r²SCAN gives an O vacancy with added F near the interface of amorphous HfO2 on amorphous SiO2 (model 2) (1.0 Å into the amorphous HfO2 from interface 1) (remark: one site in one model; not checked against measurements) an energy to release F to an interstitial site 6.0 Å into amorphous HfO2, Fermi level at the CBM of amorphous HfO2 of -0.61 eV.
HSE06 on r²SCAN geometries predicts that a Ga atom (bonded to 4 O; 2.80 Å from the defect) at interstitial H (charge -1; as a hydroxyl; nearest metals Ga at 2.5 Å, Ga at 2.6 Å, In at 2.8 Å, Ga at 2.8 Å and Ga at 3.6 Å) in amorphous multicomponent oxide with In, Ga and Zn cations in a mole ratio of 1:4:1 (remark: such values missed their lab check; a learned potential made the glass; metals trap two of the electrons, and in HSE06 such forms are almost never as stable as charge +1) has a ⁷¹Ga C_Q of 14.6 MHz.
transition-state theory on r²SCAN+rVV10 predicts that the etch step (*Si)2SiCl2 + HCl(g) → (*Si)SiCl3 + *SiH (HCl breaking the Si-Si back bond; once the site has reacted with 1 Cl2) on Cl-terminated Si0.5Ge0.5(100)-(2×1) with one Cl per dimer atom (at the Si that starts bonded to Cl at 2.04, Cl at 2.06, Si at 2.33 and Si at 2.33 Å, whose 2.33 Å bond breaks, 1.22 nm² cell) (remark: this method missed its lab check on barriers; includes the strain of a crowded layer; one random arrangement of the alloy) has a log10 of the forward rate per vacant site (s⁻¹) from the gas at a reactant partial pressure of 1 Torr and 25 °C of -23.5, a log10 of the forward rate per vacant site (s⁻¹) from the gas at a reactant partial pressure of 1 Torr and 250 °C of -12.4, a log10 of the forward rate per vacant site (s⁻¹) from the gas at a reactant partial pressure of 1 Torr and 600 °C of -6.3, a base-10 logarithm of the first-order rate constant in s⁻¹ for reaction of the adsorbed reactant at 25 °C of -17.3 and a base-10 logarithm of the first-order rate constant in s⁻¹ for reaction of the adsorbed reactant at 250 °C of -5.2.
HSE06 on r²SCAN+rVV10 geometries predicts that held-flat layered hexagonal Al0.75Sc0.25N with 6.25% O substituting on the anion sublattice and 2.08% charge-compensating vacancies on the cation sublattice (clamped to the wurtzite phase's (0001) plane at 0% biaxial strain, one quasi-random Al35Sc12N45O3 cell) (remark: not checked against measurements) has a ΔE relative to the wurtzite film of 283.8 meV per formula unit.
DD-PBE0 on HSE06 geometries predicts that the C-Ga pair (C(Al)–Ga(Al)) in alpha-aluminium oxide (charge +2, spin 1/2, about C1 symmetry, nucleus: O with 3 Al at 1.86 to 2.02 Å, with the most spin) has an isotropic hyperfine interaction with the oxygen-17 nucleus of -58.0 MHz, an anisotropic ¹⁷O hyperfine coupling constant b (A∥ = a + 2b) of -125 MHz, a CQ(¹⁷O) of -13.3 MHz and a net spin within the atom's Voronoi cell of 0.803 electrons.
r²SCAN predicts that the F-vacancy pair (F(C)–v(C)) in 4H-carborundum (on the quasi-cubic site of C and the quasi-cubic site of C, net spin 1 μB at charge +2 and 0 μB at charge +1, in a metastable form at charge +1) (remark: such values missed their lab check) has a ΔE_rel at q = +2, initial geometry q = +1 of 0.44 eV, a Huang–Rhys factor for lattice relaxation after the charge-state change +1 → +2, evaluated in charge state +2 of 8.6, an effective harmonic phonon energy of the q = +2 potential energy curve in the +2/+1 configuration coordinate diagram of 45 meV, a ΔE_rel at q = +1, initial geometry q = +2 of 0.50 eV, a Huang–Rhys factor for lattice relaxation after the charge-state change +2 → +1, evaluated in charge state +1 of 8.7 and an effective harmonic phonon energy of the q = +1 potential energy curve in the +2/+1 configuration coordinate diagram of 51 meV.
optB88-vdW//rev-vdW-DF2 predicts that the reaction Mo(CH2CHCH2)Cp(CO)2(g) + 23/3 O3(g) → Mo(s) + 10 CO2(g) + 5 H2O(g) (remark: this method missed its lab check, putting depositions too far uphill) has an electronic energy change of the reaction, ΔE of -58.81 eV, a reaction Gibbs energy at 200 °C with all gaseous species at partial pressures of 1 bar of -62.48 eV, a reaction Gibbs energy at 300 °C with all gaseous species at partial pressures of 1 bar of -63.33 eV and a reaction Gibbs energy at 400 °C with all gaseous species at partial pressures of 1 bar of -64.16 eV.
PBEsol ΔSCF on r²SCAN+rVV10 geometries predicts that a C atom (bonded to 3 H and Al; C-Al 1.94 Å) of intact adsorbed AlHMe2 on adsorbate-free Ir (111) facet (coverage 0.98 per nm²) (remark: its lab check passed, but had no case like this; at best metastable, as a reacted form is lower) has a C 1s binding energy (referenced to the Fermi level, calibrated to one measured line) of 283.25 eV.
rev-vdW-DF2 predicts that the reaction H2O* → OH* + H* on Ru(0001) precovered with 1.3 dmpd per nm² (1.59 nm² cell, dmpd: 2,4-dimethylpentadienyl) (remark: not checked against measurements) has a reaction energy E_rxn, non-interacting separate adsorbates of -0.44 eV.
ωB97M-V//ωB97X-D3(BJ) predicts that a ligand-transfer intermediate in the gas-phase reaction GaH(CH3)2 + BH3 → GaH2(CH3) + BH2CH3 (singlet, with both the old and the new bonds) (remark: not checked against measurements) has a H_rel (298 K, separated reactants as zero) of -106.6 kJ mol⁻¹.
PBEsol (partly with r²SCAN force constants) + T-matrix and Boltzmann transport predicts that Re replacing Mg in rock salt magnesium monoxide (charge +2, 3 unpaired electrons, no free-carrier scattering, 1e20 defects/cm³) (remark: the same calculation in r2SCAN missed its lab check on dopants that give free carriers; the defect's scattering is probably a little low; leaves out scattering by the defect's spin or reorientation) has a 300 K lattice thermal conductivity with phonon MFPs boundary-limited to 20 nm of 15.9 W/(m K), a 300 K lattice thermal conductivity with phonon MFPs boundary-limited to 100 nm of 23.4 W/(m K) and a 300 K lattice thermal conductivity with phonon MFPs boundary-limited to 1000 nm of 29.4 W/(m K).
r²SCAN gives an O atom (bonded to 2 Ga and 1 Zn; 2.62 Å from the defect) at interstitial H (charge -1; as a hydroxyl; nearest metals Ga at 2.5 Å, Ga at 2.6 Å, Zn at 2.6 Å, Zn at 2.9 Å and Zn at 3.4 Å) in amorphous gallium zinc oxide with an atomic Ga:Zn ratio of 1:1 (remark: not checked against measurements; a learned potential made the glass; metals trap two of the electrons; includes a lasting rearrangement of the glass; without the cell's charged background, about 0.2 eV higher per unit of positive charge; with the core hole its sign may differ) an initial-state chemical shift of the O 1s binding energy from its mean in the defect-free film of 0.20 eV and an initial-state oxygen 1s core-electron binding energy minus that of the same atom without the defect of 0.22 eV.
HSE06 predicts that B on Ga's site next to Mn on Ga's site in wurtzite GaN in P63mc (charge 0, spin 2, about C1 symmetry, nucleus: Ga with 4 N at 1.94 to 1.96 Å, 3.24 Å from the atom with the most spin) (remark: the isotropic part lacks core polarization) has a ⁶⁹Ga A-tensor eigenvalue of least magnitude of 12.9 MHz, a ⁶⁹Ga A-tensor eigenvalue of intermediate magnitude of 13.5 MHz and a principal value of A(⁶⁹Ga) with the greatest magnitude of 16.6 MHz.
HSE06 predicts that Ba on Hf's site next to C on O's site in monoclinic HfO2 in P21/c (charge +1, spin 1/2, on the O site with 3 Hf at a mean 2.08 Å, about C1 symmetry, nucleus: O with 1 C at 1.42 Å and 3 Hf at 2.21 to 2.35 Å, 1.42 Å from the atom with the most spin) (remark: this charge is never the stable one) has a principal component of A(¹⁷O) with the smallest absolute value of 0.07 MHz, a principal component of A(¹⁷O) with the second-largest magnitude of 1.79 MHz, a ¹⁷O A-tensor eigenvalue of largest magnitude of -41.8 MHz and a core-polarization contribution to the ¹⁷O isotropic hyperfine coupling constant of 9.97 MHz.
r²SCAN on r²SCAN+rVV10 geometries gives a Si atom (bonded to 4 Cl) of intact adsorbed SiCl4 on bare W(110) (coverage 0.88 per nm²) (remark: at best metastable, as a reacted form is lower) an atoms-in-molecules (AIM) charge on Si in the ground state of 2.85 e, a Bader atomic charge q(Si) in the core-hole final state, hole charge counted of 1.83 e and a Bader electrons gained by the adsorbate upon core-hole creation (overestimates the charge transfer) of 1.01.
optB88-vdW//rev-vdW-DF2 predicts that the reaction AlH(N(CH3)2)* → Al(N(CH3)2)* + H* on Al-terminated D023-ZrAl3(110) (remark: this method puts whole depositions too far uphill) has a reaction energy E_rxn, non-interacting separate adsorbates of 0.37 eV.